Al(EtCp) adsorbed on Al/Ru-terminated RuAl(110) was studied in optB88-vdW//rev-vdW-DF2 (remark: the same calculation in rev-vdW-DF2 missed its lab check on binding energies), where its harmonic free energy of adsorption at 10 Pa (200 °C) equals -1.81 eV, its harmonic free energy of adsorption at 10 Pa (300 °C) equals -1.53 eV and its harmonic free energy of adsorption at 10 Pa (400 °C) equals -1.25 eV.